Calculated properties

hexagonal TiMoC2 in P-6m2, (11-20) surface, film thickness 5.4 Å by PBE (remark: doubtful: the cells may differ in a second way, such as a distortion that only some of them made, so their differences needn't come from the stated change) => WF 4.29 eV
ScInAl2N4 in Pm, neutral Li interstitial, 32-atom cell, from the pure elements by PET-OMat-S (machine-learned potential) => formation energy 0.59 eV